two-atom system of uncharged Co and Y in free space, lowest-lying state found, unrestricted orbitals / scalar-relativistic ωB97M-V (remark: unlike r2SCAN's) / number of spin-up minus spin-down electrons with the atoms 2 Å apart 2
an isolated pair of neutral Sb and Lu atoms, lowest electronic state found, spin-unrestricted / scalar-relativistic PBE0 (remark: unlike r2SCAN's) / number of spin-up minus spin-down electrons with the atoms 1.4 Å apart 0.00
two-atom system of uncharged Cu and Ag in free space, lowest-lying state found, unrestricted orbitals / scalar-relativistic ωB97M-V (remark: unlike r2SCAN's) / number of spin-up minus spin-down electrons with the atoms 0.3 Å apart 2 / number of spin-up minus spin-down electrons with the atoms 1 Å apart 0.00
two-atom system of uncharged Al and Kr in free space, lowest-lying state found, unrestricted orbitals / scalar-relativistic r2SCAN / number of spin-up minus spin-down electrons with the atoms 1.8 Å apart 1 / number of spin-up minus spin-down electrons with the atoms 2 Å apart 1 / number of spin-up minus spin-down electrons with the atoms 2.2 Å apart 1 / number of spin-up minus spin-down electrons with the atoms 2.4 Å apart 1 / number of spin-up minus spin-down electrons with the atoms 2.6 Å apart 1 / number of spin-up minus spin-down electrons with the atoms 2.8 Å apart 1